Simulation summary

RPBE predicts that boron substituting for silicon at the Σ5 (310)[001] symmetric tilt grain boundary in fluorite NiSi2 (one impurity atom per 0.92 nm²) (remark: not checked against measurements) has a solute segregation energy to the energetically preferred site from a substitutional site in bulk NiSi2 (negative if bound) of -0.90 eV.